BaPdZn2 (R3m) was studied in r²SCAN+SOC, where its DOS near EF (about ±0.2 eV) equals 0.555 states/eV per atom and its Fermi velocity averaged over the Fermi surface equals 5.404 10⁵ m/s.

Within rVV10, Ca₂HgBr₆ (C2/m) is found to have a softest optical mode frequency at q = 0 (negative if unstable) of 27.67 cm^-1.

Within r²SCAN, BaRuV₂O₈(10-10) surface (P-3m1) (9.5 Å thick) is found to have a surface energy σ of 1.36 J/m².

Within r²SCAN, CoPS(0 1 0) surface (Pmn2₁) (8.7 Å thick) (remark: doubtful) is found to have a vacuum work function of 5.22 eV.